We ran TM on Ti$_3$Ru$_2$Sn$_3$ [P$\bar{6}$2m] and found that its density of states within about 0.2 eV of the Fermi level is 0.455 states/eV per atom.
When LaYMg2Cd4 [P4/mmm] is calculated with vdW-DF-cx (remark: doubtful: it includes the strain energy of another functional's geometry), the energy of mixing from LaYCd6 and LaYMg6 in the P4/mmm structure is -96.65 meV/atom.
When neutral interstitial F (F$_{i}$) in Fr$_2$KAgF$_6$ [Fm$\bar{3}$m] (30-atom supercell) is calculated with DFT-PBEsol, the density of states within about 0.4 eV of the Fermi level is 0.684 states/eV per atom.
We ran DFT-r2SCAN on Mg$_3$Y$_3$PdCu$_2$ [P$\bar{6}$2m] and found that its energy of formation is -0.4 eV/atom.